Calculated properties

Q: What does HSE06 + SOC give for the interface of GaP with GaAs, pseudomorphic on GaAs0.5P0.5(001)?
A: The electron barrier from the first layer into the second is 0.00108 eV, the hole barrier from the first layer into the second is -0.503 eV, the theoretical first layer's gap is 1.91 eV and the theoretical second layer's gap is 1.41 eV.